First-principles data

Calculations on a zinc–magnesium defect pair (Zn(Ga)–Mg(Ga)) in gallium(III) nitride (GaN) (charge -1, spin 1/2, about C1 symmetry, nucleus: Ga with 4 N at 1.92 to 1.96 Å, 3.64 Å from the atom with the most spin) with HSE06 (remark: the isotropic part lacks core polarization) yield a Fermi contact term for ⁶⁹Ga of -22.2 MHz and an anisotropic part (A∥ − a_iso)/2 of the ⁶⁹Ga hyperfine interaction of 0.46 MHz.
Calculations on a nitrogen–chlorine defect pair (N(O)–Cl(O)) in beta-gallia (space group C2/m) (charge +1, spin 1/2, on the O site with 3 Ga at a mean 1.91 Å and the O site with 3 Ga at a mean 1.87 Å, about C1 symmetry, nucleus: Ga with 1 N at 1.93 Å, 4 O at 1.93 to 2.12 Å and 1 Cl at 2.41 Å, 1.93 Å from the atom with the most spin) with r2SCAN on HSE06 geometries (remark: the isotropic part lacks core polarization; in a test radical the isotropic part was over 25% off the all-electron value) yield a Fermi contact term for ⁶⁹Ga of -132 MHz and an anisotropic part (A∥ − a_iso)/2 of the ⁶⁹Ga hyperfine interaction of 2.12 MHz.
With DD-PBE0 on HSE06 geometries, we obtain for a vacancy–gallium defect pair (V(As)–Ga(As)) in gallium(III) arsenide (GaAs) (charge 0, spin 1/2, about C1 symmetry, nucleus: Ga with 1 Ga at 2.41 Å and 3 As at 2.45 to 2.50 Å, 2.41 Å from the atom with the most spin) (remark: rough, as it's sensitive to the k-mesh; the isotropic part lacks core polarization) a Fermi contact term for ⁶⁹Ga of 40.2 MHz and an anisotropic part (A∥ − a_iso)/2 of the ⁶⁹Ga hyperfine interaction of 4.54 MHz.